Task: estimate the r2SCAN+rVV10 result for a Cl atom (in Cl2Si; bonded to Si; one of 2 alike) of reacted SiCl2 (inserted into a surface Si-Si bond) on H-terminated Si(100)-(2×1) (one H per dimer atom) (coverage = 0.85/nm2) (remark: other products may be lower).
Answer: bond length Cl-Si 2.09 Å and height above the adsorbate-free surface's top heavy atom 2.4 Å

Task: estimate the r2SCAN+rVV10 result for a Cl atom (in C3H8ClOSi; bonded to Si) of the adsorbed product of the step O-Si(nPr)Cl2* + H2O → O-Si(nPr)Cl(OH)* + HCl (earlier: Si(nPr)Cl3 binds at O-H and loses Cl as HCl) on OH-terminated α-cristobalite SiO2(101) bearing 4.9 single Si–OH groups per square nanometer (coverage = 0.61/nm2) (remark: the product may have lower forms).
Answer: bond length Cl-Si 2.06 Å and height above the adsorbate-free surface's top heavy atom 1.8 Å

Q: What does r2SCAN+rVV10 give for a Cl atom (bonded to Si, and to Zn of the surface) of intact adsorbed SiH2Cl2 on clean a-InGaZnO4 slab (coverage = 0.86/nm2) (remark: one small patch, and a learned potential made the glass; at best metastable, as a reacted form is lower)?
A: The bond length Cl-Si is 2.10 Å, the bond length Cl-Zn (to the surface) is 2.53 Å and the height above the adsorbate-free surface's top heavy atom is 0.6 Å.

Q: What does r2SCAN+rVV10 give for a Cl atom (bonded to Si of the surface; one of 2 alike) of reacted Si2Cl6 (split into Cl4Si2 (on Ni and Si) and 2 × Cl (on Si)) on pristine (010) facet of Pnma NiSi (smallest lattice constant b) (coverage = 0.89/nm2) (remark: the thin slab distorts; the surface is metastable, as it has a lower form; other products may be lower)?
A: The bond length Cl-Si (to the surface) is 2.14 Å and the height above the adsorbate-free surface's top heavy atom is 1.8 Å.

Task: estimate the r2SCAN+rVV10 result for a Cl atom (bonded to Si; one of 2 alike) of intact adsorbed Si2Cl6 on pristine rhodium (111) substrate (coverage = 1.01/nm2) (remark: at best metastable, as a reacted form is lower).
Answer: bond length Cl-Si 2.06 Å and height above the adsorbate-free surface's top heavy atom 5.2 Å

Task: estimate the r2SCAN+rVV10 result for a Cl atom (bonded to Si, and to Ir of the surface; one of 3 alike) of intact adsorbed SiCl4 on bare Ir(111) (coverage 0.98 per nm²) (remark: at best metastable, as a reacted form is lower).
Answer: bond length Cl-Si 2.35 Å, bond length Cl-Ir (to the surface) 2.42 Å and height above the adsorbate-free surface's top heavy atom 2.5 Å

Task: estimate the r2SCAN+rVV10 result for a Cl atom (in ClSi; bonded to Si) of reacted SiCl4 (split into ClSi (on W) and 3 × Cl (on W)) on bare W(110) (coverage 0.88 per nm²) (remark: other products may be lower).
Answer: bond length Cl-Si 2.05 Å and height above the adsorbate-free surface's top heavy atom 3.9 Å

Task: estimate the r2SCAN+rVV10 result for a Cl atom (in Cl3Si; bonded to Si; one of 3 alike) of reacted SiCl4 (split into Cl3H2NSi (with NH2 from the slab, with no bond to the surface) and Cl (on Al)) on AlN(0001) with NH3 adsorbed on a quarter of the first-layer Al atoms and NH2 on all the others (coverage = 1.00/nm2) (remark: the slab has an unscreened polarization field; other products may be lower).
Answer: bond length Cl-Si 2.03 Å and height above the adsorbate-free surface's top heavy atom 5.8 Å

Task: estimate the r2SCAN+rVV10 result for a Cl atom (bonded to Si, and to Mo of the surface; one of 3 alike) of intact adsorbed SiHCl3 on pristine molybdenum (110) substrate (coverage = 0.89/nm2) (remark: at best metastable, as a reacted form is lower).
Answer: bond length Cl-Si 2.05 Å, bond length Cl-Mo (to the surface) 2.77 Å and height above the adsorbate-free surface's top heavy atom 2.8 Å

Task: estimate the r2SCAN+rVV10 result for a Cl atom (bonded to Si, and to Ti of the surface) of intact adsorbed SiMe3Cl on clean TiN(100) slab (coverage = 0.86/nm2) (remark: at best metastable, as a reacted form is lower).
Answer: bond length Cl-Si 2.11 Å, bond length Cl-Ti (to the surface) 2.80 Å and height above the adsorbate-free surface's top heavy atom 2.7 Å

Task: estimate the r2SCAN+rVV10 result for a Cl atom (in ClH2Si; bonded to Si) of the adsorbed product of the step SiH2Cl2 → SiH2Cl* + Cl* on pristine copper (111) substrate (coverage = 1.14/nm2) (remark: the product may have lower forms).
Answer: bond length Cl-Si 2.12 Å and height above the adsorbate-free surface's top heavy atom 2.8 Å

Q: What does r2SCAN+rVV10 give for a Cl atom (in Cl5Si2; bonded to Si; one of 5 alike) of reacted Si2Cl6 (split into Cl5Si2 (on Ni) and Cl (on Al and Ni)) on bare NiAl(110) (coverage 1.08 per nm²) (remark: other products may be lower)?
A: The bond length Cl-Si is 2.05 Å and the height above the adsorbate-free surface's top heavy atom is 3.5 Å.

Task: estimate the r2SCAN+rVV10 result for a Cl atom (bonded to Si and Co of the surface) of reacted Si2Cl6 (split into Cl5Si2 (on Co) and Cl (on Co and Si)) on bare CoSi2(111), ending in a Si-Co-Si trilayer (coverage 0.91 per nm²) (remark: other products may be lower).
Answer: bond length Cl-Si (to the surface) 2.17 Å, bond length Cl-Co (to the surface) 2.35 Å and height above the adsorbate-free surface's top heavy atom 1.7 Å

Q: What does r2SCAN+rVV10 give for a Cl atom (bonded to Si; one of 2 alike) of intact adsorbed SiCl2 on β-Si3N4 (0001) with surface densities of 6.0 nm⁻² for NH2 and 6.0 nm⁻² for NH (coverage = 0.67/nm2) (remark: at best metastable, as a reacted form is lower)?
A: The bond length Cl-Si is 2.17 Å and the height above the adsorbate-free surface's top heavy atom is 2.5 Å.

Q: What does r2SCAN+rVV10 give for a Cl atom (in Cl2HSi; bonded to Si, and to Ta of the surface; one of 2 alike) of reacted SiHCl3 (split into Cl2HSi (on Ta) and Cl (on Ta)) on uncovered, distorted (100) face of TaN in its cubic phase (coverage = 0.65/nm2) (remark: the thin slab distorts; the surface is metastable, as it has a lower form; other products may be lower)?
A: The bond length Cl-Si is 2.22 Å, the bond length Cl-Ta (to the surface) is 2.67 Å and the height above the adsorbate-free surface's top heavy atom is 2.0 Å.

Task: estimate the r2SCAN+rVV10 result for a Cl atom (bonded to Si; one of 2 alike) of gaseous dichlorosilane (SiH2Cl2) (free gas-phase molecule).
Answer: bond length Cl-Si 2.04 Å

Task: estimate the r2SCAN+rVV10 result for a Cl atom (bonded to Si, and to Ru of the surface) of intact adsorbed SiMe3Cl on pristine ruthenium (0001) substrate (coverage = 0.99/nm2) (remark: at best metastable, as a reacted form is lower).
Answer: bond length Cl-Si 2.14 Å, bond length Cl-Ru (to the surface) 2.54 Å and height above the adsorbate-free surface's top heavy atom 2.6 Å

Task: estimate the r2SCAN+rVV10 result for a Cl atom (in ClH2Si; bonded to Si) of reacted SiH2Cl2 (split into ClH2Si (on Ge) and Cl (on Ge)) on clean Ge(100)-p(2×2) with buckled dimers (coverage = 0.78/nm2) (remark: other products may be lower).
Answer: bond length Cl-Si 2.08 Å and height above the adsorbate-free surface's top heavy atom 1.5 Å

Q: What does r2SCAN+rVV10 give for a Cl atom (in Cl2Si; bonded to Si, and to Co of the surface) of reacted Si2Cl6 (split into Cl3Si2 (on Co) and 3 × Cl (on Co)) on bare Co(0001) (coverage 1.19 per nm²) (remark: other products may be lower)?
A: The bond length Cl-Si is 2.14 Å, the bond length Cl-Co (to the surface) is 2.58 Å and the height above the adsorbate-free surface's top heavy atom is 2.6 Å.

Q: What does r2SCAN+rVV10 give for a Cl atom (bonded to Si; one of 2 alike) of intact adsorbed SiHCl3 on clean (0001)-oriented α-Al2O3 surface (coverage = 0.73/nm2) (remark: at best metastable, as a reacted form is lower; a bond of the surface opens)?
A: The bond length Cl-Si is 2.05 Å and the height above the adsorbate-free surface's top heavy atom is 3.2 Å.

Task: estimate the r2SCAN+rVV10 result for a Cl atom (bonded to Si; accepting an H bond from O) of intact adsorbed SiCl4 on hydroxylated monoclinic HfO2(-111), with 2.3 terminal OH and 2.3 bridging OH per nm² (coverage 0.76 per nm²) (remark: at best metastable, as a reacted form is lower).
Answer: bond length Cl-Si 2.20 Å, hydrogen-bond length from H to its acceptor (accepted from O) 2.22 Å and height above the adsorbate-free surface's top heavy atom 2.0 Å

Q: What does r2SCAN+rVV10 give for a Cl atom (bonded to Si, and to Mg of the surface) of intact adsorbed SiMe3Cl on clean MgO(100) slab (coverage = 0.71/nm2) (remark: at best metastable, as a reacted form is lower)?
A: The bond length Cl-Si is 2.10 Å, the bond length Cl-Mg (to the surface) is 2.82 Å and the height above the adsorbate-free surface's top heavy atom is 2.8 Å.

Q: What does r2SCAN+rVV10 give for a Cl atom (in Cl3Si; bonded to Si; one of 3 alike) of reacted SiCl4 (split into Cl3Si (on As) and Cl (on Ga)) on clean GaAs(110) slab (coverage = 0.74/nm2) (remark: other products may be lower)?
A: The bond length Cl-Si is 2.06 Å and the height above the adsorbate-free surface's top heavy atom is 1.6 Å.